Al3As8Ga5 (space group P3m1), P3m1 configuration, 38% heteroatomic pairs by PET-MAD-S 1.6 (machine-learned potential) -> volume per atom 22.9 Å³/atom
CoMnNi6 (space group P4/mmm), -0.8% (001) biaxial strain by DFT-PBE -> net spin moment 1.09 μB/atom
AuCa6N2Si (space group Fm-3m) by DFT-PBEsol -> volume per atom 21.6 Å³/atom
Co3Pb2 (space group R-3m) by PET-OMat-S (machine-learned potential) -> volume per atom 17.0 Å³/atom